Calculated properties

## HCHO on the bare cobalt (0001) surface, non-dissociative adsorption, θ = 1.19 nm⁻²
r²SCAN+rVV10 results
shortest bond from adsorbate O to surface Co: 2.00 Å
shortest bond from adsorbate C to surface Co: 1.97 Å
largest C-O bond length change upon adsorption: 0.173 Å
largest C-H bond length change upon adsorption: -0.021 Å